Computed values

[DFT-r2SCAN] ordered Cd0.75Zn0.25Se (C2/m, #12): density = 6.718 g/cm³, mean distance to the nearest neighbour = 2.668 Å, lattice constant a = 13.17 Å, lattice constant b = 3.984 Å, lattice constant c = 6.891 Å, β of the conventional cell = 100.7 °
[DFT-PBEsol] Fe3Au5CoNi (Pm): density = 14.88 g/cm³, mean distance to the nearest neighbour = 2.673 Å, lattice constant a = 6.090 Å, lattice constant b = 3.802 Å, lattice constant c = 6.121 Å, β of the conventional cell = 90.22 °
[DFT-HSE06] SnSiO4 (P4122): density = 2.661 g/cm³, mean distance to the nearest neighbour = 1.701 Å, lattice constant a = 8.120 Å, lattice constant c = 7.979 Å
[DFT-r2SCAN] Rh3Ni3Ag2Al8 (P4/mmm, #123): density = 7.092 g/cm³, mean distance to the nearest neighbour = 2.573 Å, lattice constant a = 4.170 Å, lattice constant c = 12.34 Å, mean distance from the Ag site to its 8 nearest neighbours = 2.628 Å